First-principles data

Within TPSS, Pb3Ge5 (space group Amm2, No. 38) is found to have a theoretical electronic band gap of 0.0 eV.